{"formula": "germanium diiodide", "sg": "P6_3mc, no. 186", "case": "two-dimensional structure, 2-layer slab", "xc": "hybrid DFT (HSE06)", "electron effective mass [m_0]": 0.22}
{"formula": "BeAg2SnS4", "sg": "I-4, no. 82", "case": "(100) surface plane, 11.3 Å thick layer", "xc": "hybrid DFT (HSE06)", "theoretical band gap E_g [eV]": 2.49}